Calculated properties

When a surface Cu atom (bonded to 9 Cu, and to Br of the adsorbate; level with the adsorbate-free surface's top heavy atom; one of 3 alike) beside reacted SiH2Br2 (split into BrH2Si (on Cu) and Br (on Cu)) on clean Cu(111) surface (θ = 1.14 nm⁻²) is calculated with PBEsol ΔSCF on r²SCAN+rVV10 geometries (remark: its lab check passed, but had no case like this; other products may be lower), the Cu 2p3/2 binding energy (referenced to the Fermi level, calibrated to one measured line) is 932.60 eV and the Cu 2p3/2 CLS relative to the substrate component is -0.21 eV.